Relaxed structures from a DFT study of these cases:
- a Ga vacancy with added 3 H near the interface of amorphous Al2O3 on β-Ga2O3(-201)
- a Ga vacancy near the interface of amorphous Al2O3 on β-Ga2O3(-201)

They can include metastable forms and reference structures, such as a clean host or a free molecule. Learned potentials proposed many of the starting structures, and made any amorphous part.

A periodic cell (Al48Ga59O162, net moment 3 μB), relaxed in r2SCAN:
269
Lattice="10.5862 0 0 0.3246 10.5813 0 0 0 25.3893" pbc="T T T"
Al 0.455 9.934 0.035
Ga 5.963 8.682 0.13
Ga 3.672 6.661 0.225
Ga 7.823 0.144 0.426
Ga 9.874 2.25 0.352
Ga 1.687 4.231 0.459
O 3.377 4.856 0.813
O 5.445 6.94 0.78
O 7.606 9.069 1.026
O 0.983 2.66 1.081
O 0.394 5.509 1.072
O 4.762 9.955 1.106
O 9.588 0.465 1.174
O 3.882 1.913 1.246
O 6.203 4.018 1.168
O 8.384 6.129 1.164
O 6.652 1.435 1.263
O 2.603 7.697 1.284
O 10.486 8.49 1.307
O 1.845 10.428 1.315
O 8.803 3.385 1.397
Ga 6.455 5.882 2.022
Ga 4.341 3.761 2.09
Ga 2.077 1.6 2.24
Ga 8.689 8.022 2.191
Ga 3.21 9.276 2.177
Ga 1.037 7.19 2.257
Ga 5.07 0.79 2.431
Ga 7.273 2.892 2.494
Ga 9.381 4.942 2.484
Ga 10.843 10.111 2.637
O 4.938 5.309 3.12
O 2.759 3.215 3.155
O 7.118 7.359 3.15
O 3.318 0.385 3.303
O 5.51 2.516 3.343
O 9.894 6.713 3.261
O 7.674 4.628 3.366
O 2.076 6.023 3.416
O 4.295 8.184 3.407
O 1.49 8.831 3.415
O 9.257 9.445 3.449
O 0.629 1.076 3.486
O 6.466 10.249 3.508
O 8.337 1.755 3.599
O 10.525 3.917 3.564
Ga 3.785 6.494 3.952
Ga 5.99 8.532 4.023
Ga 1.659 4.357 4.078
Ga 7.801 0.094 4.175
Ga 10.016 2.257 4.171
Ga 9.757 6.882 5.14
Ga 3.197 0.524 5.166
Ga 5.394 2.63 5.209
Ga 7.581 4.755 5.221
Ga 1.383 8.957 5.267
O 4.905 0.939 5.727
O 9.287 5.199 5.734
O 0.86 7.268 5.725
O 3.082 9.426 5.737
O 7.091 3.068 5.758
O 3.676 6.601 5.848
O 4.23 3.836 5.914
O 1.496 4.488 5.938
O 6.423 5.96 5.921
O 8.611 8.062 5.941
O 5.868 8.711 5.902
O 7.697 0.254 6.01
O 2.06 1.72 5.957
O 9.881 2.386 6.012
O 10.791 10.174 5.973
Ga 4.869 5.372 6.914
Ga 4.099 8.345 6.936
Ga 0.514 1.124 7.013
Ga 8.121 2.018 7.037
Ga 2.688 3.249 6.971
Ga 10.303 4.131 7.008
Ga 1.908 6.239 6.953
Ga 7.067 7.485 6.956
Ga 9.251 9.582 7.014
Ga 6.276 10.473 6.994
O 5.293 7.107 7.94
O 2.534 7.779 7.934
O 9.331 0.77 8.021
O 6.553 1.443 8.012
O 0.931 2.901 8.011
O 8.738 3.572 8.02
O 3.131 5.017 7.952
O 0.369 5.66 8.026
O 7.467 9.224 8.006
O 4.721 9.875 8.005
O 1.569 0.039 8.193
O 3.748 2.189 8.177
O 5.895 4.328 8.21
O 8.097 6.409 8.194
O 10.301 8.501 8.199
Ga 3.238 0.522 8.772
Ga 5.415 2.648 8.8
Ga 7.583 4.758 8.816
Ga 9.777 6.854 8.812
Ga 1.41 8.94 8.84
Ga 3.007 5.129 9.81
Ga 5.214 7.241 9.794
Ga 9.226 0.895 9.893
Ga 0.787 3.053 9.889
Ga 7.355 9.379 9.887
O 4.11 8.671 10.286
O 0.323 1.37 10.436
O 2.508 3.478 10.385
O 1.625 6.269 10.363
O 6.87 7.679 10.406
O 9.04 9.809 10.442
O 4.631 5.648 10.455
O 5.865 0.012 10.627
O 3.153 0.709 10.607
O 8.054 2.118 10.634
O 1.171 9.187 10.618
O 5.308 2.806 10.653
O 10.215 4.258 10.65
O 7.452 4.894 10.674
O 9.624 6.972 10.658
Ga 1.384 0.204 11.632
Ga 6.496 1.545 11.649
Ga 3.525 2.423 11.667
Ga 8.671 3.662 11.668
Ga 5.701 4.538 11.726
Ga 7.889 6.644 11.72
Ga 10.17 8.716 11.678
Ga 4.613 10.049 11.681
Ga 0.219 5.819 11.767
O 1.98 1.836 12.624
O 8.504 8.195 12.637
O 4.769 1.216 12.725
O 6.933 3.3 12.746
O 4.13 3.967 12.663
O 6.324 6.075 12.708
O 2.992 9.79 12.67
O 10.735 10.268 12.696
O 1.315 4.695 12.827
O 9.076 5.378 12.798
O 0.48 7.428 12.828
O 5.671 8.906 12.797
O 7.52 0.468 12.861
O 9.707 2.592 12.862
O 3.468 6.842 12.859
Ga 9.235 0.895 13.345
Ga 0.83 3.018 13.38
Ga 2.977 5.203 13.438
Ga 5.115 7.273 13.438
Ga 7.353 9.359 13.387
Al 2.819 9.717 14.391
Al 4.683 1.207 14.517
Al 6.891 3.371 14.536
Al 9.142 5.471 14.614
Al 0.556 7.607 14.579
O 6.307 1.757 15.028
O 4.48 10.148 14.969
O 8.539 3.852 15.123
O 2.176 8.214 15.117
O 1.322 0.204 15.179
O 9.096 0.974 15.197
O 0.748 2.893 15.221
O 5.669 4.519 15.216
O 0.192 5.939 15.151
O 7.273 9.489 15.244
O 2.879 5.035 15.255
O 8.026 6.666 15.33
O 5.343 7.376 15.298
O 3.541 2.297 15.362
O 10.007 8.734 15.412
Al 6.432 6.069 15.907
Al 1.88 1.698 15.994
Al 7.338 0.647 16.085
Al 4.068 3.894 16.084
Al 5.579 9.046 16.149
Al 9.661 2.703 16.22
Al 10.529 10.333 16.154
Al 1.371 5.139 16.434
Al 8.475 8.282 16.411
Al 2.365 8.293 16.908
O 5.69 0.109 17.106
O 0.119 1.342 17.135
O 7.99 2.198 17.13
O 10.498 4.148 17.199
O 8.739 10.168 17.23
O 1.544 6.771 17.346
O 6.758 8.066 17.333
O 3.961 9.034 17.258
O 2.666 4.163 17.425
O 6.924 5.245 17.393
O 2.626 1.023 17.548
O 1.053 9.408 17.478
O 5.108 3.492 17.683
O 9.327 7.192 17.709
Al 4.113 0.126 17.911
Al 6.981 3.404 18.093
Al 1.109 0.4 18.269
Al 8.202 5.955 18.353
Al 7.758 0.535 18.744
Al 3.817 4.109 18.722
Al 0.358 7.437 18.654
Al 10.216 4.119 18.921
O 8.462 4.267 18.988
Al 6.615 8.275 19.098
O 6.631 1.916 19.208
O 10.704 5.769 19.558
O 4.36 0.444 19.67
O 4.162 5.561 19.664
O 7.477 6.817 19.718
O 2.067 7.905 19.664
O 4.909 8.34 19.712
O 7.53 9.643 19.698
O 9.117 0.692 19.882
O 0.446 2.89 19.885
O 10.264 8.626 19.914
O 1.124 0.181 19.951
O 3.476 2.944 20.012
Al 3.591 7.176 20.111
Al 5.196 2.067 20.292
Al 1.932 3.085 20.831
Al 4.407 9.713 20.798
Al 10.538 1.294 20.92
Al 1.221 9.117 20.879
Al 8.995 9.614 20.896
O 5.802 3.72 20.983
Al 5.015 5.301 21.342
Al 0.318 5.829 21.305
Al 7.971 6.498 21.389
O 1.657 4.675 21.682
O 9.23 5.247 21.836
O 4.072 6.868 21.801
O 2.902 9.446 21.775
O 8.628 8.041 21.929
O 10.575 10.252 21.916
O 5.37 1.478 21.99
O 1.561 1.831 21.963
O 0.862 7.355 21.997
O 6.394 6.243 22.073
O 5.537 9.317 22.087
O 9.473 2.211 22.221
O 8.122 10.574 22.308
Al 6.138 0.076 22.756
Al 5.596 3.14 22.777
O 4.281 4.416 22.777
Al 5.469 7.643 22.83
Al 8.878 3.744 22.895
Al 9.244 0.651 23.226
Al 2.641 4.766 23.186
O 7.186 3.705 23.499
Al 3.097 9.416 23.569
Al 1.733 1.723 23.691
Al 0.964 7.377 23.738
Al 8.614 8.274 23.693
O 6.905 7.957 23.993
O 3.05 0.536 24.112
O 2.053 3.41 24.158
O 2.181 6.146 24.209
O 9.854 7.03 24.244
O 4.258 8.162 24.19
O 1.514 8.959 24.258
O 0.226 1.028 24.353
O 5.27 2.417 24.42
O 9.751 4.141 24.4
O 9.402 9.722 24.393
O 6.193 10.495 24.508
O 8.255 1.663 24.671
Al 4.487 0.971 25.161
Al 6.821 2.88 25.162
Al 9.578 5.643 25.303

A periodic cell (Al48Ga59O162, charge +2, net moment 1 μB), relaxed in r2SCAN:
269
Lattice="10.5862 0 0 0.3246 10.5813 0 0 0 25.3893" pbc="T T T"
Al 0.462 9.925 0.018
Ga 5.976 8.679 0.12
Ga 3.679 6.656 0.192
Ga 9.887 2.239 0.35
Ga 7.828 0.138 0.41
Ga 1.693 4.226 0.448
O 3.381 4.856 0.806
O 5.45 6.938 0.764
O 7.608 9.069 1.032
O 0.989 2.662 1.088
O 0.404 5.512 1.061
O 8.401 6.133 1.139
O 4.768 9.944 1.088
O 9.593 0.459 1.176
O 3.885 1.904 1.229
O 6.216 4.019 1.151
O 6.663 1.427 1.254
O 2.615 7.687 1.263
O 10.494 8.479 1.287
O 1.853 10.42 1.3
O 8.82 3.375 1.393
Ga 6.46 5.875 1.992
Ga 4.349 3.755 2.064
Ga 3.221 9.265 2.141
Ga 2.091 1.589 2.221
Ga 1.046 7.176 2.215
Ga 8.701 8.005 2.162
Ga 5.084 0.774 2.392
Ga 9.393 4.935 2.447
Ga 7.287 2.885 2.463
Ga 10.858 10.096 2.617
O 4.951 5.298 3.113
O 7.134 7.336 3.139
O 2.777 3.201 3.151
O 9.903 6.697 3.242
O 3.334 0.368 3.282
O 5.525 2.506 3.302
O 7.688 4.617 3.349
O 2.073 6.025 3.406
O 4.296 8.181 3.394
O 1.5 8.813 3.392
O 9.28 9.415 3.445
O 0.647 1.058 3.484
O 6.464 10.242 3.502
O 8.335 1.756 3.6
O 10.524 3.921 3.559
Ga 3.786 6.49 3.911
Ga 1.664 4.353 4.035
Ga 6 8.513 3.981
Ga 7.817 0.076 4.117
Ga 10.028 2.25 4.126
Ga 3.23 0.47 5.132
Ga 5.424 2.608 5.14
Ga 9.774 6.859 5.104
Ga 7.612 4.73 5.188
Ga 1.402 8.923 5.229
O 4.919 0.944 5.71
O 9.298 5.19 5.744
O 0.862 7.252 5.74
O 3.087 9.393 5.742
O 7.091 3.062 5.767
O 3.679 6.581 5.831
O 4.27 3.801 5.872
O 1.515 4.463 5.912
O 5.882 8.667 5.871
O 7.725 0.217 5.964
O 2.104 1.665 5.959
O 9.906 2.374 5.985
O 6.471 5.913 5.965
O 8.638 8.012 5.963
O 10.825 10.141 5.972
Ga 4.878 5.363 6.829
Ga 2.719 3.211 6.863
Ga 1.919 6.213 6.94
Ga 4.112 8.329 6.941
Ga 6.291 10.417 6.888
Ga 0.544 1.091 6.977
Ga 8.165 1.989 6.953
Ga 10.315 4.113 6.979
Ga 7.074 7.462 6.961
Ga 9.272 9.552 6.967
O 3.179 4.942 7.876
O 4.744 9.913 7.921
O 9.355 0.761 7.971
O 6.641 1.341 7.981
O 0.951 2.872 7.978
O 8.719 3.552 8.014
O 0.407 5.611 8.03
O 5.283 7.075 7.952
O 2.54 7.733 7.962
O 7.452 9.182 7.961
O 1.588 0.051 8.225
O 10.31 8.52 8.226
O 3.755 2.252 8.281
O 5.82 4.288 8.299
O 8.111 6.409 8.261
Ga 9.829 6.836 8.731
Ga 3.283 0.488 8.781
Ga 5.54 2.498 8.765
Ga 7.562 4.749 8.805
Ga 1.447 8.946 8.819
Ga 3.67 4.437 9.534
Ga 9.149 0.934 9.801
Ga 0.791 3.005 9.817
Ga 5.062 7.285 9.813
Ga 7.201 9.375 9.796
O 8.897 9.855 10.331
O 0.23 1.372 10.45
O 6.816 7.667 10.406
O 4.01 8.591 10.397
O 2.438 3.518 10.474
O 4.622 5.612 10.511
O 5.767 0.028 10.583
O 3.068 0.687 10.632
O 7.915 2.085 10.582
O 5.204 2.841 10.601
O 10.108 4.14 10.587
O 9.949 6.985 10.647
O 1.116 9.178 10.617
O 7.45 4.916 10.702
Ga 9.993 8.859 11.451
Ga 1.326 0.2 11.635
Ga 8.539 3.545 11.615
Ga 4.521 9.899 11.594
Ga 6.397 1.473 11.668
Ga 3.472 2.341 11.699
Ga 10.544 5.564 11.687
Ga 7.734 6.663 11.74
Ga 5.665 4.539 11.763
O 2.13 7.676 12.21
O 1.9 1.832 12.64
O 8.56 8.174 12.579
O 10.644 10.216 12.649
O 4.722 1.201 12.715
O 6.881 3.296 12.726
O 4.094 3.918 12.673
O 1.228 4.733 12.741
O 7.51 0.435 12.827
O 9.026 5.474 12.796
O 6.236 6.088 12.771
O 1.076 7.427 12.789
O 5.692 8.923 12.815
O 2.914 9.795 12.772
O 9.64 2.592 12.861
O 3.425 6.808 13.01
Ga 9.205 0.874 13.374
Ga 0.76 3.021 13.36
Ga 2.92 5.087 13.413
Ga 7.385 9.338 13.417
Ga 5.113 7.358 13.521
Al 4.643 1.187 14.512
Al 6.852 3.383 14.535
Al 2.727 9.737 14.54
Al 9.071 5.556 14.619
O 6.269 1.764 14.965
O 4.423 10.148 14.989
O 1.224 0.328 15.143
O 8.504 3.913 15.056
O 10.742 5.904 15.145
O 9.061 1.027 15.206
O 0.809 3.097 15.228
O 5.624 4.534 15.191
O 2.827 4.981 15.207
O 3.508 2.301 15.334
O 7.939 6.716 15.32
O 7.249 9.508 15.261
O 5.27 7.405 15.357
O 2.203 8.302 15.408
O 9.953 8.756 15.612
Al 0.639 7.531 15.664
Al 6.365 6.079 15.911
Al 1.849 1.748 16.006
Al 7.232 0.721 16.146
Al 4.052 3.88 16.068
Al 9.5 2.752 16.246
Al 1.238 4.727 16.218
Al 5.486 9.112 16.222
Al 10.478 10.43 16.238
Al 8.341 8.383 16.477
O 5.618 0.223 17.05
O 7.867 2.327 17.029
O 0.06 1.505 17.108
O 10.351 4.152 17.191
O 1.213 7.019 17.298
O 8.65 10.285 17.277
O 2.56 4.153 17.385
O 6.809 5.268 17.403
O 6.684 8.161 17.373
O 3.979 9.178 17.388
Al 2.355 8.467 17.458
O 1.024 9.67 17.515
O 2.578 1.161 17.574
O 5.012 3.507 17.649
O 9.151 7.188 17.724
Al 4.087 0.28 17.945
Al 6.883 3.415 18.102
Al 1.025 0.635 18.341
Al 8.071 5.932 18.389
Al 3.725 4.125 18.701
Al 10.679 7.381 18.702
Al 7.755 0.554 18.869
Al 10.139 4.107 18.933
O 8.382 4.264 18.99
O 6.586 1.93 19.174
Al 6.606 8.303 19.151
O 2.238 8.038 19.393
O 4.117 5.577 19.624
O 10.658 5.75 19.557
O 4.353 0.493 19.694
O 7.54 9.647 19.745
O 0.441 2.88 19.834
O 7.424 6.818 19.753
O 4.938 8.364 19.754
O 9.14 0.714 19.888
O 10.312 8.604 19.913
O 1.162 0.238 19.981
O 3.444 2.964 19.995
Al 3.627 7.206 20.104
Al 5.186 2.099 20.305
Al 1.907 3.08 20.829
Al 1.228 9.175 20.83
Al 4.404 9.744 20.803
Al 10.5 1.298 20.939
Al 9.043 9.62 20.899
O 5.789 3.742 20.956
Al 4.992 5.306 21.335
Al 0.298 5.821 21.315
Al 7.951 6.496 21.422
O 1.628 4.662 21.673
O 2.893 9.421 21.74
O 9.216 5.241 21.831
O 4.059 6.867 21.784
O 0.941 7.34 21.928
O 8.646 8.031 21.917
O 10.585 10.242 21.917
O 5.394 1.496 21.987
O 1.539 1.843 21.967
O 6.371 6.238 22.092
O 5.512 9.342 22.107
O 9.475 2.216 22.238
O 8.135 10.558 22.32
Al 6.152 0.085 22.757
Al 5.596 3.154 22.775
O 4.263 4.408 22.756
Al 5.466 7.652 22.83
Al 8.879 3.741 22.906
Al 9.242 0.658 23.236
Al 2.625 4.754 23.173
O 7.185 3.712 23.49
Al 3.104 9.412 23.544
Al 1.732 1.719 23.688
Al 0.991 7.383 23.682
Al 8.624 8.29 23.674
O 6.915 7.97 23.98
O 3.058 0.532 24.084
O 2.053 3.404 24.157
O 2.184 6.142 24.19
O 9.882 7.04 24.197
O 4.255 8.152 24.177
O 1.521 8.959 24.231
O 0.231 1.023 24.357
O 5.269 2.427 24.413
O 9.76 4.153 24.396
O 9.408 9.725 24.399
O 6.208 10.505 24.508
O 8.262 1.669 24.668
Al 4.489 0.974 25.134
Al 6.825 2.88 25.143
Al 9.602 5.667 25.273

A periodic cell (Al48Ga59O162, charge -1), relaxed in r2SCAN:
269
Lattice="10.5862 0 0 0.3246 10.5813 0 0 0 25.3893" pbc="T T T"
Al 0.464 9.924 0.022
Ga 5.972 8.68 0.118
Ga 3.676 6.659 0.198
Ga 9.886 2.239 0.344
Ga 7.831 0.137 0.411
Ga 1.693 4.23 0.451
O 3.386 4.854 0.801
O 5.451 6.934 0.758
O 7.611 9.067 1.02
O 0.99 2.66 1.079
O 6.216 4.017 1.144
O 0.4 5.509 1.056
O 8.394 6.126 1.135
O 4.767 9.95 1.089
O 9.595 0.459 1.173
O 3.886 1.906 1.229
O 6.662 1.43 1.25
O 2.61 7.694 1.262
O 10.495 8.481 1.285
O 1.854 10.424 1.3
O 8.816 3.379 1.383
Ga 6.464 5.874 1.993
Ga 4.351 3.757 2.067
Ga 2.089 1.595 2.228
Ga 1.044 7.185 2.231
Ga 8.702 8.01 2.162
Ga 3.217 9.271 2.156
Ga 5.078 0.783 2.41
Ga 7.288 2.888 2.47
Ga 9.393 4.937 2.457
Ga 10.855 10.106 2.621
O 2.772 3.211 3.136
O 4.949 5.304 3.098
O 7.132 7.343 3.12
O 9.899 6.705 3.233
O 3.329 0.377 3.285
O 5.525 2.519 3.301
O 7.685 4.622 3.34
O 2.082 6.015 3.378
O 4.308 8.174 3.366
O 1.496 8.823 3.389
O 9.273 9.428 3.429
O 0.64 1.071 3.471
O 10.536 3.912 3.539
O 6.481 10.238 3.472
O 8.348 1.752 3.581
Ga 3.787 6.492 3.917
Ga 6.004 8.517 3.982
Ga 7.816 0.082 4.135
Ga 1.668 4.356 4.051
Ga 10.028 2.255 4.151
Ga 9.754 6.881 5.112
Ga 3.223 0.493 5.156
Ga 5.418 2.633 5.157
Ga 7.599 4.752 5.194
Ga 1.38 8.949 5.243
O 4.935 0.948 5.657
O 7.104 3.07 5.738
O 9.302 5.192 5.699
O 0.863 7.255 5.682
O 3.088 9.392 5.686
O 3.662 6.585 5.806
O 5.882 8.691 5.845
O 2.077 1.699 5.924
O 4.245 3.821 5.856
O 1.513 4.477 5.907
O 6.429 5.948 5.885
O 8.61 8.052 5.915
O 10.802 10.177 5.947
O 7.721 0.248 5.965
O 9.899 2.392 5.991
Ga 4.872 5.38 6.831
Ga 2.709 3.211 6.902
Ga 1.895 6.231 6.93
Ga 7.046 7.489 6.941
Ga 4.096 8.352 6.929
Ga 6.296 10.453 6.907
Ga 0.536 1.113 7.009
Ga 8.159 2.015 6.996
Ga 10.306 4.135 6.992
Ga 9.255 9.577 6.992
O 4.728 9.945 7.837
O 3.164 4.965 7.876
O 5.26 7.096 7.904
O 2.519 7.753 7.911
O 9.355 0.778 7.989
O 6.608 1.4 7.958
O 0.948 2.907 7.981
O 8.715 3.585 7.997
O 0.375 5.652 7.992
O 7.46 9.214 7.957
O 8.075 6.383 8.132
O 10.323 8.492 8.136
O 1.619 0.042 8.155
O 3.751 2.207 8.22
O 5.823 4.301 8.229
Ga 9.755 6.851 8.721
Ga 3.293 0.456 8.815
Ga 5.489 2.538 8.779
Ga 7.538 4.763 8.808
Ga 1.432 8.962 8.811
Ga 3.604 4.589 9.586
Ga 5.048 7.368 9.789
Ga 9.212 0.908 9.873
Ga 0.788 3.079 9.853
Ga 7.281 9.392 9.851
O 4.02 8.746 10.214
O 6.798 7.677 10.312
O 8.987 9.82 10.338
O 0.298 1.415 10.41
O 2.467 3.541 10.45
O 4.675 5.682 10.471
O 1.106 9.255 10.545
O 5.815 0.056 10.58
O 3.113 0.754 10.625
O 8.003 2.114 10.614
O 5.243 2.869 10.597
O 10.189 4.248 10.639
O 9.626 6.926 10.555
O 7.444 4.9 10.664
Ga 1.356 0.207 11.627
Ga 7.8 6.685 11.63
Ga 10.118 8.767 11.576
Ga 4.508 9.898 11.59
Ga 6.442 1.516 11.663
Ga 3.504 2.389 11.737
Ga 8.62 3.63 11.655
Ga 5.693 4.58 11.789
Ga 10.618 5.741 11.796
O 0.688 7.414 12.437
O 8.441 8.244 12.461
O 1.93 1.86 12.639
O 4.105 3.982 12.65
O 10.666 10.306 12.607
O 4.768 1.246 12.721
O 6.912 3.304 12.727
O 6.327 6.109 12.729
O 2.941 9.828 12.699
O 1.273 4.734 12.797
O 9.025 5.404 12.785
O 5.661 8.923 12.793
O 7.51 0.468 12.857
O 9.684 2.614 12.889
O 3.452 6.891 12.952
Ga 9.219 0.899 13.37
Ga 0.812 3.059 13.378
Ga 2.954 5.256 13.403
Ga 7.348 9.35 13.39
Ga 5.085 7.305 13.471
O 10.617 7.683 13.716
Al 2.766 9.678 14.419
Al 4.685 1.166 14.504
Al 6.895 3.366 14.527
Al 9.134 5.546 14.598
O 6.304 1.754 14.995
O 4.45 10.128 14.978
O 1.278 0.249 15.147
O 8.528 3.89 15.084
O 9.091 0.993 15.224
O 5.667 4.512 15.19
O 2.851 4.934 15.213
O 3.555 2.267 15.346
O 0.838 3.014 15.265
O 10.754 5.72 15.284
O 5.347 7.392 15.338
O 7.275 9.497 15.257
O 8.006 6.693 15.354
Al 0.668 7.459 15.382
O 2.283 8.271 15.36
O 10.001 8.724 15.765
Al 6.417 6.059 15.88
Al 1.904 1.684 15.973
Al 4.08 3.87 16.037
Al 7.28 0.68 16.136
Al 5.538 9.074 16.178
Al 10.537 10.38 16.239
Al 9.547 2.705 16.254
Al 1.269 4.667 16.252
Al 8.396 8.332 16.501
O 5.649 0.189 17.062
O 0.089 1.422 17.13
O 7.912 2.288 17.076
O 10.39 4.043 17.25
O 1.282 7.005 17.226
Al 2.388 8.433 17.171
O 8.646 10.268 17.312
O 2.583 4.121 17.418
O 6.841 5.254 17.4
O 6.72 8.14 17.383
O 4.013 9.119 17.379
O 1.105 9.614 17.536
O 2.627 1.126 17.569
O 5.043 3.501 17.653
O 9.189 7.166 17.786
Al 4.117 0.22 17.925
Al 6.91 3.409 18.087
Al 1.093 0.572 18.324
Al 8.09 5.932 18.394
Al 3.752 4.104 18.697
Al 10.796 7.4 18.659
Al 7.749 0.551 18.848
Al 10.142 4.096 18.956
O 8.386 4.269 19.028
Al 6.6 8.293 19.142
O 6.585 1.931 19.189
O 2.145 7.943 19.542
O 10.7 5.735 19.553
O 4.358 0.463 19.691
O 4.133 5.548 19.654
O 7.394 6.8 19.761
O 4.92 8.333 19.763
O 7.514 9.644 19.761
O 9.107 0.701 19.921
O 0.424 2.875 19.892
O 10.297 8.593 19.911
O 1.157 0.227 19.984
O 3.457 2.948 20.01
Al 3.602 7.173 20.115
Al 5.186 2.078 20.3
Al 1.913 3.07 20.834
Al 1.232 9.128 20.803
Al 4.397 9.718 20.796
Al 10.498 1.282 20.922
Al 9.045 9.609 20.871
O 5.793 3.723 20.987
Al 5.003 5.293 21.343
Al 0.312 5.82 21.298
Al 7.954 6.486 21.41
O 1.642 4.658 21.683
O 9.224 5.234 21.833
O 4.064 6.849 21.805
O 2.894 9.424 21.756
O 8.639 8.019 21.918
O 10.587 10.234 21.924
O 5.39 1.48 21.993
O 1.562 1.833 21.979
O 0.913 7.324 21.97
O 6.382 6.222 22.111
O 5.508 9.326 22.109
O 9.48 2.205 22.249
O 8.134 10.532 22.341
Al 6.148 0.068 22.751
Al 5.599 3.14 22.776
O 4.272 4.404 22.78
Al 5.465 7.639 22.829
Al 8.884 3.735 22.897
Al 9.254 0.639 23.223
Al 2.632 4.755 23.177
O 7.191 3.7 23.497
Al 3.099 9.409 23.544
Al 1.738 1.716 23.693
Al 0.978 7.374 23.706
Al 8.62 8.294 23.664
O 6.912 7.968 23.983
O 3.057 0.525 24.099
O 2.057 3.403 24.163
O 2.182 6.136 24.206
O 9.867 7.04 24.218
O 4.254 8.151 24.184
O 1.523 8.951 24.246
O 0.237 1.018 24.361
O 5.273 2.416 24.417
O 9.761 4.147 24.393
O 9.416 9.718 24.404
O 6.204 10.497 24.506
O 8.265 1.66 24.671
Al 4.492 0.964 25.144
Al 6.829 2.871 25.148
Al 9.592 5.656 25.277
